When HfV2TiSi8 (Cm) is calculated with DFT-r2SCAN, the formation energy is -0.38 eV/atom.
We ran DFT (LDA) on TiWS3Se (P3m1) (remark: doubtful: it includes the strain energy of another functional's geometry) and found that its formation energy is -1.06 eV/atom.
We ran rev-vdW-DF2 on SrSnCO (P3m1) and found that its formation energy is -0.84 eV/atom.
When Ti3Mo3C2P4 (P-3m1) is calculated with DFT-r2SCAN, the formation energy is -0.69 eV/atom.
We ran DFT-PBE on Na3VAs2Cl2 (Fmm2) and found that its formation energy is -0.71 eV/atom.
When TaW3CN3 (P3m1) is calculated with DFT-r2SCAN (remark: doubtful: it includes the strain energy of another functional's geometry), the formation energy is -0.44 eV/atom.
When Fe2Pt (P-3m1) is calculated with PET-OMat-S (machine-learned potential), the formation energy is -0.02 eV/atom.
We ran DFT-r2SCAN on InGa2Al2As5 (R3m) and found that its formation energy is -0.49 eV/atom.
When GaScN2 (Cm) is calculated with DFT-PBE, the formation energy is -0.98 eV/atom.
We ran DFT-PBE on Ni3Ag3Sn2 (Pm) and found that its formation energy is 0.07 eV/atom.
We ran DFT (LDA) on WSeTe (Pm) (remark: doubtful: it includes the strain energy of another functional's geometry) and found that its formation energy is -0.29 eV/atom.
When Li2NbBiO6 (R-3) is calculated with DFT-PBEsol, the formation energy is -1.91 eV/atom.
We ran DFT-PBEsol on SnGe (F-43m) and found that its formation energy is 0.03 eV/atom.
When cubic Mn3Ga (Fm-3m) (spins ferromagnetic) is calculated with MS2 (remark: doubtful: it includes the strain energy of another functional's geometry), the formation energy is -0.15 eV/atom.
When GeSiO4 (C2) (C2-type order, 12% pairs of dissimilar atoms) is calculated with DFT-PBE (remark: doubtful: the cells may differ in a second way, such as a distortion that only some of them made, so their differences needn't come from the stated change), the formation energy is -2.19 eV/atom.
When CdSnSe2 (R-3m) is calculated with PET-OMat-S (machine-learned potential), the formation energy is -0.46 eV/atom.
We ran DFT-PBEsol on Cu3F2Br4 (I4/mmm) (remark: doubtful: it includes the strain energy of another functional's geometry) and found that its formation energy is -0.72 eV/atom.
In experiments on Mg2SiO4 (Pnma), the formation enthalpy is -2176.9 kJ/mol (single crystal, 298.15 K, HF solution calorimetry). When Mg2SiO4 (dimagnesium silicate) (Pbam) is calculated with DFT-r2SCAN, the formation energy is -2.96 eV/atom.
When TaSi (Cmmm) is calculated with PET-OMat-S (machine-learned potential), the formation energy is -0.21 eV/atom.
When Ir2Ni2SiGe3 (Pm) is calculated with PET-OMat-S (machine-learned potential), the formation energy is -0.38 eV/atom.
We ran rSCAN on In2GaPAs2 (Cm) (remark: doubtful: it includes the strain energy of another functional's geometry) and found that its formation energy is -0.41 eV/atom.
When CaSrHf2O6 (P4/mmm) is calculated with SevenNet-0 (machine-learned potential), the formation energy is -3.34 eV/atom.
We ran PBEsol+D3(BJ) on HAlS2 (Pnma) (remark: doubtful: it includes the strain energy of another functional's geometry) and found that its formation energy is -0.83 eV/atom.
When LiLaHfZrO6 (I-4) is calculated with RPBE, the formation energy is -3.09 eV/atom.
We ran DFT (LDA) on WHfSSe3 (P3m1) (remark: doubtful: it includes the strain energy of another functional's geometry) and found that its formation energy is -0.88 eV/atom.
We ran PBE+U on 6H-Ba3Cr2MoO9 and found that its formation energy is -2.74 eV/atom.
We ran DFT-PBE on Li5As (R32) and found that its formation energy is -0.31 eV/atom.
When TiPd4AlI2 (Imm2) is calculated with PBE+D3(BJ), the formation energy is -0.53 eV/atom.
In experiments on MgH2 (rutile, P42/mnm), the formation enthalpy is -75.3 kJ/mol. We ran DFT-PBEsol on cotunnite-type magnesium dihydride and found that its formation energy is -0.16 eV/atom.
We ran WC on BiTlTe2 (I4/mcm) (remark: doubtful: it includes the strain energy of another functional's geometry) and found that its formation energy is -0.16 eV/atom.
We ran AM05 on Ni4AgCuSn2 (Pm) (remark: doubtful: it includes the strain energy of another functional's geometry) and found that its formation energy is -0.10 eV/atom.
We ran DFT-PBEsol on MnFeNi2 (Pmmm) and found that its formation energy is -0.04 eV/atom.